Calculated properties

[mTASK] NiZrO3 in R-3: magnetic moment = 0.4 μB per atom
[HSEsol] Hf3Au6Zn2Ga in Immm, at the lattice parameters of Hf3Rh6Zn2Ga: calculated band gap = 0.0 eV
[HSE] Ca3SeC3 in P-6m2, [0001] axis strained by -2.25%, remaining dimensions unchanged: mean distance to the nearest neighbour = 2.111 Å, shortest distance from Se to its first shell of neighbours = 2.939 Å, longest distance from Se to its first shell of neighbours = 2.939 Å
[HSE] Cd2SSe in I4_1/amd, biaxial ε_∥ = -1.5%, (001) plane: calculated band gap = 0.6 eV
[DFT-LDA] MoWS6 in P4cc (remark: doubtful: it includes the strain energy of another functional's geometry): formation energy = -0.4 eV per atom
[r²SCAN] zinc-blende SiGe in F-43m: lattice constant a = 5.545 Å, density = 3.923 g/cm³, mean distance to the nearest neighbour = 2.401 Å, mean distance from Ge to its 4 nearest neighbours = 2.401 Å
[HSE12s] Ba2PtSe in R-3m: calculated band gap = 2.0 eV
[vdW-DF2] NbF2Cl2 in P2/c, at 4.5 GPa: calculated band gap = 0.0 eV
[r²SCAN] BaPtZn in P6_3/mmc, [11-20] axis strained uniaxially by +2%: lowest optical phonon at the zone centre (negative if imaginary) = 46.68 cm⁻¹
[PET-OMat-S (machine-learned potential)] YbWO4 in Cmmm: volume = 13 Å³ per atom
[r²SCAN] Ba2Cu2HfSe4S in Cm: electron effective mass = 0.43 electron masses
[r2SCAN+D3(BJ)] calcium hexafluorotitanate in Fm-3m: lowest optical phonon at the zone centre (negative if imaginary) = -29.45 cm⁻¹, mean electronic relative permittivity = 2.054, long-wavelength refractive index (mean over directions) = 1.433, birefringence (extraordinary less ordinary index) = 0.000